Calculated properties

galena (PbS) [Fm-3m], +1.5% biaxial strain in the (001) plane, other dimensions held by GW (G0W0@PBE) → calculated minimum direct energy gap 0.902 eV; vs expt.: unstrained PbS (rocksalt, Fm-3m): smallest direct gap = 0.41 eV (300 K)
Si2GeO6 [No. 5], ε_biax = +3% in the (001) plane, all other strains zero by DFT-PBE → calculated minimum direct energy gap 4.651 eV
Sc2PbZrO6 [No. 31], +4.5% uniaxial deformation along [100] by r2SCAN+rVV10 → calculated minimum direct energy gap 3.618 eV
orthorhombic La2TiO5 by r2SCAN0 → calculated minimum direct energy gap 6.234 eV
LaBiAl2O6 [No. 132], ε_biax = -3% in the (001) plane, all other strains zero by HSE06@PBE → calculated minimum direct energy gap 4.416 eV
ZrGeO4 (zirconium orthogermanate) [No. 14] by HSEsol → calculated minimum direct energy gap 3.965 eV
Li8SrCaB4O12 [No. 10] by HSE06@PBE → calculated minimum direct energy gap 6.259 eV
InAl2P2As [No. 44] by DFT-PBEsol → calculated minimum direct energy gap 1.381 eV
SnSi6Ge7 [No. 160], +2% uniaxial deformation along [0001] by DFT-HSE06 → calculated minimum direct energy gap 0.571 eV
InAl2As2Sb [No. 44], +1.6% axial strain along [010] at fixed cross-section by DFT-HSE06 → calculated minimum direct energy gap 1.307 eV
HfZr2TiO8 [Cm], -2.4% uniaxial strain along [100] by DFT-r2SCAN → calculated minimum direct energy gap 3.481 eV
Sb2SSeI2, nanosheet, isotropic in-plane strain of +1.5% by r2SCAN+D3(BJ) → calculated minimum direct energy gap 1.952 eV
LiScS2 [No. 166], -2% isotropic strain within the (0001) plane by DFT-HSE06 → calculated minimum direct energy gap 3.597 eV
PbBr2 [P-3m1] by GW (G0W0@PBE) → calculated minimum direct energy gap 3.645 eV; vs expt.: PbBr2 (Pnma): band gap = 4.23 eV (from exciton spectrum)
Ge2As2Te5 [No. 164], -3% isotropic strain within the (0001) plane by rev-vdW-DF2 (remark: doubtful: the gap is so narrow that the bands may be crossed or inverted) → calculated minimum direct energy gap 0.477 eV
ScInAl2N4 [I-4], -3% biaxial strain in the (001) plane, other dimensions held by DFT (LDA) → calculated minimum direct energy gap 3.378 eV
GaAlN2 [No. 31], under 6 GPa pressure by DFT-PBEsol → calculated minimum direct energy gap 3.104 eV
ZnGaS2Cl [No. 10] by DFT-PBE → calculated minimum direct energy gap 1.002 eV
SrPbTi2O6 [No. 123], -1% isotropic strain within the (001) plane by DFT-PBE → calculated minimum direct energy gap 2.041 eV
Ca2BiTaO6 [No. 87], under 2 GPa pressure by HSE06@PBE → calculated minimum direct energy gap 3.574 eV
Cs2Ge2Cl3Br3 [No. 8], under 0.5 GPa pressure by HSE06@PBE → calculated minimum direct energy gap 1.103 eV
alpha-sodium aluminum dioxide [No. 166], ε_biax = +2.4% in the (0001) plane, all other strains zero by GW (G0W0@PBEsol) → calculated minimum direct energy gap 6.900 eV
Pb3ZrTi2O9 [Pmm2] by PBEsol+U → calculated minimum direct energy gap 2.838 eV
ice VIII (H2O) [I41/amd] by HSE06@PBE → calculated minimum direct energy gap 7.413 eV; vs expt.: H2O (ice, P63/mmc): optical gap = 7.4 eV (ultraviolet absorption edge)